Relaxed structures from a DFT study of GeH4 adsorbed on fluorinated anatase TiO2(101), with 5.2 terminal F and 5.2 bridging F per nm²

They can include metastable forms and reference structures, such as a clean host or a free molecule. Learned potentials proposed many of the starting structures, and made any amorphous part.

A slab (F24GeH4O84Ti48), relaxed in r2SCAN+rVV10 with the first 42 atoms held:
161
Lattice="11.3252 0 0 0 10.2475 0 0 0 32" pbc="T T F"
F 3.767 3.546 5.002
F 7.538 3.544 5.002
F 11.314 3.545 5
F 1.879 8.669 5.002
F 5.65 8.667 5.001
F 9.429 8.669 5.001
F 3.764 1.224 6.089
F 7.542 1.224 6.09
F 11.317 1.224 6.089
F 1.877 6.347 6.089
F 5.652 6.347 6.089
F 9.429 6.348 6.089
Ti 3.766 3.128 6.697
Ti 7.542 3.128 6.697
Ti 11.317 3.127 6.695
Ti 1.878 8.25 6.697
Ti 5.652 8.25 6.696
Ti 9.428 8.251 6.696
O 1.878 3.411 6.979
O 5.653 3.412 6.982
O 9.428 3.411 6.98
O 3.765 8.535 6.982
O 7.541 8.535 6.98
O 11.316 8.536 6.98
O 3.765 4.921 7.495
O 7.541 4.921 7.494
O 11.316 4.92 7.494
O 1.878 10.044 7.495
O 5.653 10.044 7.493
O 9.428 10.045 7.494
Ti 3.766 0.142 7.724
Ti 7.541 0.141 7.724
Ti 11.317 0.142 7.724
Ti 1.879 5.265 7.725
Ti 5.654 5.265 7.725
Ti 9.43 5.266 7.725
O 3.767 1.957 8.402
O 7.542 1.957 8.403
O 11.316 1.958 8.403
O 1.879 7.081 8.402
O 5.655 7.081 8.403
O 9.43 7.081 8.403
O 1.878 4.925 9.567
O 5.653 4.925 9.568
O 9.429 4.925 9.567
O 3.766 10.049 9.567
O 7.54 10.048 9.567
O 11.316 10.049 9.567
Ti 3.766 1.676 10.265
Ti 7.541 1.676 10.264
Ti 11.316 1.676 10.264
Ti 1.879 6.8 10.265
Ti 5.654 6.8 10.265
Ti 9.429 6.8 10.265
O 1.879 2.019 10.468
O 5.654 2.019 10.469
O 9.429 2.019 10.469
O 3.766 7.143 10.467
O 7.541 7.143 10.468
O 11.317 7.143 10.468
O 3.766 3.509 11.025
O 7.541 3.509 11.024
O 11.316 3.509 11.024
O 1.879 8.633 11.025
O 5.654 8.632 11.025
O 9.429 8.633 11.025
Ti 1.879 3.854 11.222
Ti 5.654 3.855 11.222
Ti 9.429 3.854 11.221
Ti 3.766 8.979 11.221
Ti 7.541 8.979 11.222
Ti 11.316 8.979 11.222
O 3.767 0.588 11.907
O 7.541 0.589 11.907
O 11.316 0.589 11.907
O 1.879 5.713 11.906
O 5.653 5.713 11.907
O 9.429 5.712 11.906
O 1.878 3.556 13.094
O 5.654 3.556 13.095
O 9.429 3.555 13.094
O 3.766 8.678 13.095
O 7.541 8.679 13.095
O 11.316 8.679 13.095
Ti 3.767 0.285 13.775
Ti 7.541 0.286 13.775
Ti 11.316 0.286 13.775
Ti 1.879 5.41 13.774
Ti 5.654 5.41 13.774
Ti 9.429 5.411 13.774
O 1.879 0.633 13.977
O 5.654 0.633 13.978
O 9.429 0.635 13.977
O 3.766 5.759 13.977
O 7.541 5.758 13.977
O 11.317 5.758 13.977
O 3.767 2.122 14.533
O 7.541 2.121 14.539
O 11.317 2.122 14.538
O 1.879 7.245 14.539
O 5.654 7.245 14.54
O 9.429 7.245 14.538
Ti 1.88 2.458 14.748
Ti 5.653 2.458 14.749
Ti 9.429 2.46 14.747
Ti 3.766 7.583 14.75
Ti 7.541 7.583 14.749
Ti 11.317 7.583 14.749
O 1.882 4.346 15.429
O 5.651 4.346 15.431
O 9.428 4.347 15.428
O 3.766 9.47 15.432
O 7.542 9.47 15.43
O 11.316 9.47 15.43
O 1.886 2.188 16.607
O 5.647 2.189 16.608
O 9.429 2.192 16.609
O 3.766 7.314 16.612
O 7.541 7.314 16.61
O 11.316 7.314 16.609
Ti 1.878 4.034 17.26
Ti 5.654 4.032 17.261
Ti 9.429 4.035 17.26
Ti 3.767 9.157 17.264
Ti 7.541 9.158 17.262
Ti 11.316 9.157 17.262
O 3.766 4.357 17.527
O 7.542 4.37 17.506
O 11.315 4.371 17.504
O 1.879 9.49 17.514
O 5.654 9.49 17.512
O 9.429 9.488 17.514
O 3.767 0.755 18.041
O 7.542 0.755 18.028
O 11.316 0.755 18.027
O 1.881 5.877 18.03
O 5.652 5.877 18.031
O 9.429 5.88 18.034
Ti 1.878 1.035 18.327
Ti 5.655 1.033 18.332
Ti 9.429 1.036 18.325
Ti 3.767 6.157 18.329
Ti 7.541 6.158 18.327
Ti 11.316 6.158 18.326
F 1.841 2.938 18.9
F 5.69 2.935 18.905
F 9.43 2.94 18.906
F 3.767 8.062 18.91
F 7.54 8.062 18.908
F 11.318 8.062 18.908
F 1.869 0.619 20.024
F 5.665 0.601 20.022
F 9.43 0.615 20.019
F 3.765 5.745 20.027
F 7.537 5.732 20.019
F 11.32 5.732 20.019
H 3.915 2.802 20.848
H 1.811 3.821 21.674
Ge 3.128 3.188 22.092
H 2.86 1.938 22.915
H 3.942 4.181 22.905

A slab (F24GeH4O84Ti48), relaxed in r2SCAN+rVV10 with the first 42 atoms held:
161
Lattice="11.3252 0 0 0 10.2475 0 0 0 32" pbc="T T F"
F 3.767 3.546 5.002
F 7.538 3.544 5.002
F 11.314 3.545 5
F 1.879 8.669 5.002
F 5.65 8.667 5.001
F 9.429 8.669 5.001
F 3.764 1.224 6.089
F 7.542 1.224 6.09
F 11.317 1.224 6.089
F 1.877 6.347 6.089
F 5.652 6.347 6.089
F 9.429 6.348 6.089
Ti 3.766 3.128 6.697
Ti 7.542 3.128 6.697
Ti 11.317 3.127 6.695
Ti 1.878 8.25 6.697
Ti 5.652 8.25 6.696
Ti 9.428 8.251 6.696
O 1.878 3.411 6.979
O 5.653 3.412 6.982
O 9.428 3.411 6.98
O 3.765 8.535 6.982
O 7.541 8.535 6.98
O 11.316 8.536 6.98
O 3.765 4.921 7.495
O 7.541 4.921 7.494
O 11.316 4.92 7.494
O 1.878 10.044 7.495
O 5.653 10.044 7.493
O 9.428 10.045 7.494
Ti 3.766 0.142 7.724
Ti 7.541 0.141 7.724
Ti 11.317 0.142 7.724
Ti 1.879 5.265 7.725
Ti 5.654 5.265 7.725
Ti 9.43 5.266 7.725
O 3.767 1.957 8.402
O 7.542 1.957 8.403
O 11.316 1.958 8.403
O 1.879 7.081 8.402
O 5.655 7.081 8.403
O 9.43 7.081 8.403
O 1.878 4.925 9.567
O 5.653 4.925 9.568
O 9.429 4.925 9.567
O 3.767 10.049 9.568
O 7.54 10.048 9.568
O 11.316 10.049 9.567
Ti 3.766 1.676 10.265
Ti 7.541 1.676 10.264
Ti 11.316 1.676 10.264
Ti 1.879 6.8 10.265
Ti 5.654 6.8 10.265
Ti 9.429 6.8 10.265
O 1.879 2.019 10.468
O 5.654 2.019 10.469
O 9.429 2.019 10.469
O 3.766 7.143 10.468
O 7.542 7.143 10.468
O 11.317 7.143 10.468
O 3.766 3.509 11.024
O 7.541 3.509 11.025
O 11.316 3.509 11.024
O 1.879 8.633 11.025
O 5.654 8.632 11.025
O 9.429 8.633 11.025
Ti 1.879 3.854 11.221
Ti 5.654 3.855 11.222
Ti 9.429 3.854 11.222
Ti 3.767 8.979 11.222
Ti 7.541 8.979 11.222
Ti 11.317 8.979 11.222
O 3.766 0.589 11.907
O 7.541 0.588 11.907
O 11.317 0.589 11.907
O 1.879 5.713 11.906
O 5.654 5.713 11.907
O 9.429 5.713 11.907
O 1.879 3.555 13.094
O 5.653 3.556 13.095
O 9.429 3.556 13.094
O 3.767 8.679 13.095
O 7.541 8.678 13.096
O 11.317 8.679 13.095
Ti 3.767 0.286 13.775
Ti 7.541 0.285 13.775
Ti 11.316 0.286 13.775
Ti 1.879 5.411 13.774
Ti 5.654 5.41 13.774
Ti 9.429 5.41 13.774
O 1.879 0.634 13.977
O 5.654 0.633 13.978
O 9.429 0.633 13.977
O 3.767 5.758 13.977
O 7.542 5.759 13.977
O 11.316 5.758 13.977
O 3.767 2.122 14.538
O 7.541 2.122 14.533
O 11.316 2.122 14.538
O 1.879 7.245 14.538
O 5.654 7.245 14.54
O 9.429 7.245 14.539
Ti 1.879 2.459 14.747
Ti 5.655 2.458 14.749
Ti 9.428 2.458 14.748
Ti 3.767 7.583 14.749
Ti 11.316 7.583 14.749
Ti 7.542 7.583 14.75
O 1.879 4.347 15.428
O 5.657 4.347 15.431
O 9.426 4.346 15.429
O 3.765 9.47 15.43
O 7.542 9.47 15.432
O 11.316 9.47 15.43
O 1.879 2.192 16.609
O 5.66 2.189 16.608
O 9.422 2.189 16.607
O 3.767 7.314 16.61
O 7.542 7.314 16.612
O 11.317 7.314 16.61
Ti 1.879 4.035 17.259
Ti 5.654 4.032 17.261
Ti 9.43 4.035 17.26
Ti 3.766 9.157 17.262
Ti 7.541 9.157 17.264
Ti 11.317 9.157 17.261
O 3.766 4.37 17.506
O 7.542 4.358 17.526
O 11.318 4.371 17.505
O 1.879 9.488 17.514
O 5.654 9.49 17.513
O 9.429 9.489 17.515
O 3.765 0.755 18.028
O 7.541 0.755 18.039
O 11.317 0.755 18.027
O 1.879 5.88 18.035
O 5.656 5.877 18.032
O 9.428 5.877 18.031
Ti 1.879 1.036 18.325
Ti 5.653 1.033 18.331
Ti 9.43 1.035 18.326
Ti 3.767 6.158 18.327
Ti 7.541 6.157 18.329
Ti 11.317 6.158 18.327
F 1.878 2.94 18.906
F 5.621 2.936 18.905
F 9.464 2.938 18.899
F 3.768 8.062 18.909
F 7.541 8.062 18.91
F 11.315 8.062 18.909
F 1.878 0.615 20.019
F 5.644 0.602 20.022
F 9.437 0.62 20.023
F 3.77 5.732 20.02
F 7.543 5.744 20.027
F 11.314 5.732 20.02
H 7.401 2.806 20.872
H 9.516 3.83 21.664
Ge 8.205 3.198 22.104
H 8.486 1.952 22.928
H 7.403 4.195 22.923

A slab (F24GeH4O84Ti48), relaxed in r2SCAN+rVV10 with the first 42 atoms held:
161
Lattice="11.3252 0 0 0 10.2475 0 0 0 32" pbc="T T F"
F 3.767 3.546 5.002
F 7.538 3.544 5.002
F 11.314 3.545 5
F 1.879 8.669 5.002
F 5.65 8.667 5.001
F 9.429 8.669 5.001
F 3.764 1.224 6.089
F 7.542 1.224 6.09
F 11.317 1.224 6.089
F 1.877 6.347 6.089
F 5.652 6.347 6.089
F 9.429 6.348 6.089
Ti 3.766 3.128 6.697
Ti 7.542 3.128 6.697
Ti 11.317 3.127 6.695
Ti 1.878 8.25 6.697
Ti 5.652 8.25 6.696
Ti 9.428 8.251 6.696
O 1.878 3.411 6.979
O 5.653 3.412 6.982
O 9.428 3.411 6.98
O 3.765 8.535 6.982
O 7.541 8.535 6.98
O 11.316 8.536 6.98
O 3.765 4.921 7.495
O 7.541 4.921 7.494
O 11.316 4.92 7.494
O 1.878 10.044 7.495
O 5.653 10.044 7.493
O 9.428 10.045 7.494
Ti 3.766 0.142 7.724
Ti 7.541 0.141 7.724
Ti 11.317 0.142 7.724
Ti 1.879 5.265 7.725
Ti 5.654 5.265 7.725
Ti 9.43 5.266 7.725
O 3.767 1.957 8.402
O 7.542 1.957 8.403
O 11.316 1.958 8.403
O 1.879 7.081 8.402
O 5.655 7.081 8.403
O 9.43 7.081 8.403
O 1.878 4.925 9.567
O 5.654 4.925 9.568
O 9.429 4.925 9.568
O 3.767 10.049 9.568
O 7.541 10.048 9.568
O 11.316 10.049 9.567
Ti 3.767 1.676 10.265
Ti 7.542 1.676 10.264
Ti 11.316 1.676 10.264
Ti 1.879 6.8 10.265
Ti 5.654 6.8 10.265
Ti 9.429 6.8 10.265
O 1.879 2.019 10.468
O 5.654 2.019 10.469
O 9.429 2.019 10.469
O 3.766 7.143 10.468
O 7.542 7.143 10.468
O 11.317 7.143 10.468
O 3.766 3.509 11.024
O 7.542 3.509 11.025
O 11.316 3.509 11.025
O 1.879 8.633 11.025
O 5.654 8.632 11.026
O 9.429 8.633 11.025
Ti 1.879 3.855 11.221
Ti 5.654 3.854 11.222
Ti 9.429 3.855 11.222
Ti 3.767 8.979 11.222
Ti 7.542 8.979 11.222
Ti 11.316 8.979 11.222
O 3.766 0.589 11.907
O 7.542 0.588 11.907
O 11.317 0.589 11.907
O 1.879 5.713 11.906
O 5.654 5.713 11.907
O 9.429 5.713 11.907
O 1.879 3.555 13.094
O 5.654 3.556 13.094
O 9.43 3.556 13.095
O 3.767 8.679 13.095
O 7.542 8.678 13.096
O 11.316 8.679 13.095
Ti 3.767 0.286 13.775
Ti 7.542 0.285 13.775
Ti 11.317 0.286 13.775
Ti 1.879 5.411 13.774
Ti 5.654 5.411 13.774
Ti 9.429 5.41 13.775
O 1.879 0.635 13.977
O 5.654 0.633 13.977
O 9.429 0.633 13.978
O 3.767 5.758 13.977
O 7.542 5.759 13.977
O 11.316 5.758 13.977
O 3.767 2.122 14.538
O 7.542 2.122 14.533
O 11.316 2.122 14.538
O 1.879 7.245 14.538
O 5.654 7.246 14.539
O 9.429 7.246 14.54
Ti 1.879 2.46 14.748
Ti 5.655 2.458 14.748
Ti 9.428 2.458 14.749
Ti 3.767 7.583 14.749
Ti 11.316 7.583 14.749
Ti 7.542 7.583 14.75
O 1.879 4.347 15.428
O 5.657 4.347 15.429
O 9.426 4.347 15.431
O 3.767 9.47 15.431
O 7.541 9.47 15.432
O 11.318 9.47 15.43
O 1.879 2.192 16.609
O 5.661 2.189 16.607
O 9.423 2.189 16.608
O 3.767 7.314 16.61
O 7.542 7.314 16.612
O 11.317 7.314 16.61
Ti 1.879 4.035 17.26
Ti 5.654 4.035 17.26
Ti 9.43 4.032 17.261
Ti 3.767 9.158 17.262
Ti 7.542 9.157 17.264
Ti 11.317 9.158 17.262
O 3.766 4.371 17.506
O 7.542 4.358 17.526
O 11.318 4.37 17.506
O 1.879 9.488 17.514
O 5.655 9.49 17.515
O 9.429 9.49 17.513
O 3.766 0.755 18.028
O 7.542 0.756 18.039
O 11.318 0.755 18.028
O 1.879 5.88 18.034
O 5.656 5.878 18.031
O 9.428 5.878 18.031
Ti 1.879 1.036 18.326
Ti 5.654 1.036 18.327
Ti 9.43 1.034 18.332
Ti 3.766 6.159 18.327
Ti 7.542 6.157 18.329
Ti 11.317 6.159 18.327
F 1.88 2.941 18.906
F 5.621 2.939 18.9
F 9.463 2.936 18.906
F 3.769 8.062 18.909
F 7.542 8.063 18.909
F 11.315 8.062 18.909
F 1.88 0.615 20.019
F 5.647 0.621 20.024
F 9.44 0.602 20.023
F 3.768 5.734 20.02
F 7.542 5.747 20.028
F 11.313 5.733 20.02
H 7.686 2.829 20.875
H 5.556 3.808 21.682
Ge 6.876 3.189 22.113
H 6.614 1.927 22.919
H 7.663 4.185 22.947

A slab (F24GeH4O84Ti48), relaxed in r2SCAN+rVV10 with the first 42 atoms held:
161
Lattice="11.3252 0 0 0 10.2475 0 0 0 32" pbc="T T F"
F 3.767 3.546 5.002
F 7.538 3.544 5.002
F 11.314 3.545 5
F 1.879 8.669 5.002
F 5.65 8.667 5.001
F 9.429 8.669 5.001
F 3.764 1.224 6.089
F 7.542 1.224 6.09
F 11.317 1.224 6.089
F 1.877 6.347 6.089
F 5.652 6.347 6.089
F 9.429 6.348 6.089
Ti 3.766 3.128 6.697
Ti 7.542 3.128 6.697
Ti 11.317 3.127 6.695
Ti 1.878 8.25 6.697
Ti 5.652 8.25 6.696
Ti 9.428 8.251 6.696
O 1.878 3.411 6.979
O 5.653 3.412 6.982
O 9.428 3.411 6.98
O 3.765 8.535 6.982
O 7.541 8.535 6.98
O 11.316 8.536 6.98
O 3.765 4.921 7.495
O 7.541 4.921 7.494
O 11.316 4.92 7.494
O 1.878 10.044 7.495
O 5.653 10.044 7.493
O 9.428 10.045 7.494
Ti 3.766 0.142 7.724
Ti 7.541 0.141 7.724
Ti 11.317 0.142 7.724
Ti 1.879 5.265 7.725
Ti 5.654 5.265 7.725
Ti 9.43 5.266 7.725
O 3.767 1.957 8.402
O 7.542 1.957 8.403
O 11.316 1.958 8.403
O 1.879 7.081 8.402
O 5.655 7.081 8.403
O 9.43 7.081 8.403
O 1.878 4.925 9.567
O 5.653 4.925 9.568
O 9.428 4.925 9.567
O 3.766 10.049 9.567
O 7.54 10.048 9.567
O 11.316 10.049 9.567
Ti 3.766 1.676 10.264
Ti 7.541 1.676 10.264
Ti 11.316 1.677 10.264
Ti 1.878 6.801 10.265
Ti 5.654 6.8 10.265
Ti 9.429 6.8 10.265
O 1.879 2.019 10.467
O 5.654 2.019 10.468
O 9.428 2.019 10.469
O 3.766 7.143 10.468
O 7.541 7.143 10.469
O 11.316 7.143 10.469
O 3.766 3.509 11.024
O 7.541 3.509 11.024
O 11.316 3.509 11.024
O 1.878 8.633 11.023
O 5.654 8.633 11.024
O 9.429 8.633 11.024
Ti 1.878 3.855 11.22
Ti 5.654 3.855 11.221
Ti 9.428 3.855 11.221
Ti 3.766 8.979 11.22
Ti 7.541 8.979 11.221
Ti 11.316 8.979 11.221
O 3.766 0.589 11.906
O 7.541 0.588 11.906
O 11.316 0.589 11.906
O 1.878 5.713 11.905
O 5.654 5.712 11.906
O 9.428 5.713 11.906
O 1.879 3.555 13.093
O 5.653 3.555 13.094
O 9.428 3.556 13.094
O 3.766 8.679 13.094
O 7.541 8.679 13.095
O 11.316 8.679 13.094
Ti 3.766 0.287 13.774
Ti 7.541 0.286 13.774
Ti 11.316 0.287 13.774
Ti 1.878 5.411 13.773
Ti 5.654 5.41 13.774
Ti 9.428 5.41 13.774
O 1.878 0.635 13.975
O 5.654 0.634 13.976
O 9.428 0.634 13.976
O 3.766 5.758 13.976
O 7.541 5.758 13.978
O 11.316 5.758 13.976
O 3.767 2.122 14.539
O 7.541 2.122 14.533
O 11.315 2.122 14.538
O 1.878 7.246 14.535
O 5.654 7.246 14.537
O 9.428 7.246 14.536
Ti 1.878 2.46 14.745
Ti 5.654 2.459 14.747
Ti 9.428 2.459 14.748
Ti 3.766 7.583 14.747
Ti 7.541 7.583 14.749
Ti 11.315 7.583 14.747
O 1.878 4.348 15.426
O 5.655 4.346 15.429
O 9.427 4.346 15.429
O 3.766 9.47 15.428
O 7.541 9.472 15.432
O 11.316 9.47 15.428
O 1.878 2.193 16.606
O 5.662 2.19 16.608
O 9.421 2.189 16.608
O 3.765 7.314 16.607
O 7.541 7.314 16.61
O 11.316 7.314 16.607
Ti 1.879 4.036 17.258
Ti 5.653 4.034 17.261
Ti 9.43 4.032 17.26
Ti 3.766 9.158 17.26
Ti 7.542 9.156 17.262
Ti 11.316 9.158 17.26
O 3.765 4.371 17.503
O 7.541 4.357 17.523
O 11.317 4.37 17.503
O 1.878 9.487 17.512
O 5.654 9.49 17.512
O 9.428 9.489 17.513
O 3.764 0.756 18.019
O 7.541 0.754 18.045
O 11.317 0.756 18.02
O 1.878 5.88 18.033
O 5.655 5.878 18.028
O 9.427 5.878 18.029
Ti 1.878 1.036 18.321
Ti 5.651 1.036 18.324
Ti 9.429 1.034 18.329
Ti 3.765 6.159 18.325
Ti 7.54 6.156 18.33
Ti 11.314 6.159 18.324
F 1.879 2.941 18.903
F 5.618 2.938 18.904
F 9.463 2.937 18.904
F 3.769 8.062 18.907
F 7.54 8.06 18.91
F 11.314 8.061 18.906
F 1.88 0.616 20.015
F 5.627 0.61 20.019
F 9.455 0.605 20.021
F 3.771 5.73 20.017
F 7.539 5.735 20.024
F 11.312 5.732 20.017
H 7.579 2.847 20.771
Ge 7.286 2.506 22.225
H 7.492 1.017 22.441
H 5.847 2.881 22.541
H 8.235 3.294 23.114
